Calculated properties

formula	case	theory	remark	isotropic hyperfine constant a(²⁵Mg) [MHz]	anisotropic ²⁵Mg hyperfine coupling constant b (A∥ = a + 2b) [MHz]
MgO	Li–N complex (Li_Mg–N_O), charge -1, spin 1/2, about C4v symmetry, nucleus: Mg with 5 O at 2.06 to 2.11 Å and 1 N at 2.14 Å, 2.14 Å from the atom with the most spin	DD-PBE0 on HSE06 geometries	the isotropic part lacks core polarization	-11.9	-2.44